First-principles data

triclinic AgInZrTe$_3$ in P-1, P-for-Te substitution (P$_\text{Te}$) (3-fold site), 1 of 18 replaced | GGA-PBEsol (remark: doubtful) | substitution energy 0.48 eV
Hf3S2Te4 in P3m1, As substituting for Te (site 1 of 4), 1 in 16 | PET-OMat-S (machine-learned potential) (remark: doubtful: it includes the strain energy of another functional's geometry) | substitution energy 0.72 eV
rhombohedral SrMg$_2$Cu$_2$Sn$_2$ in R-3m, Ag-for-Mg substitution (Ag$_\text{Mg}$), 1 of 8 replaced | SG4 (remark: doubtful: it includes the strain energy of another functional's geometry) | substitution energy 0.18 eV
tetragonal Cu$_3$AsS$_4$ in I-42m, C-for-S substitution (C$_\text{S}$), 1 of 16 replaced | HSE06 (remark: doubtful: it includes the strain energy of another functional's geometry) | substitution energy 4.58 eV
rhombohedral Mg$_4$Au$_3$Cu in R-3m, Pt-for-Au substitution (Pt$_\text{Au}$) (14-fold site), 1 of 12 replaced | r²SCAN | substitution energy -0.66 eV
tetragonal Mg$_2$SnSiAs$_4$ in I-4, Ca-for-Mg substitution (Ca$_\text{Mg}$) (site 2 of 2), 1 of 10 replaced | AM05 (remark: doubtful: it includes the strain energy of another functional's geometry) | substitution energy -0.65 eV
orthorhombic MgCd$_2$ZnTe$_4$ in Pmm2, Na-for-Mg substitution (Na$_\text{Mg}$), 1 of 4 replaced | GGA-PBEsol | substitution energy 1.23 eV
CsHS in I4/m, Sb substituting for S, 1 in 8 | r²SCAN | substitution energy 3.05 eV
tetragonal ordered Mg$_{0.25}$Hg$_{0.75}$Se in I-42m, In-for-Hg substitution (In$_\text{Hg}$) (site 1 of 2), 1 of 12 replaced | AM05 | substitution energy -0.21 eV
tetragonal Ga$_3$Bi in P4mm, In-for-Bi substitution (In$_\text{Bi}$), 1 of 8 replaced | GGA-PBEsol (remark: doubtful: it relaxed to a cell whose proportions differ from the given one's by over 8%) | substitution energy 0.02 eV
rhombohedral MgCo$_4$Ga$_3$ in R-3m, Si-for-Ga substitution (Si$_\text{Ga}$) (8-fold site), 1 of 12 replaced | GGA-PBEsol | substitution energy -0.84 eV
monoclinic TaSi$_2$C$_3$ in Cm, W-for-Ta substitution (W$_\text{Ta}$) (site 2 of 2), 1 of 6 replaced | r²SCAN+SOC | substitution energy 1.17 eV
Ga2AlN3 in Cc, C substituting for N (site 2 of 3), 1 in 24 | GGA-PBEsol | substitution energy 4.16 eV
tetragonal MgC$_2$ in P4$_2$/mnm, Ge-for-Mg substitution (Ge$_\text{Mg}$), 1 of 16 replaced | r²SCAN+SOC | substitution energy 4.62 eV
tetragonal Hf$_3$Te$_2$ in I4/mmm, Sc-for-Hf substitution (Sc$_\text{Hf}$) (10-fold site), 1 of 15 replaced | r²SCAN (remark: doubtful: it includes the strain energy of another functional's geometry) | substitution energy 0.11 eV
antiperovskite Ba$_3$SnO, S-for-Sn substitution (S$_\text{Sn}$), 1 of 7 replaced | GGA-PBEsol | substitution energy -0.65 eV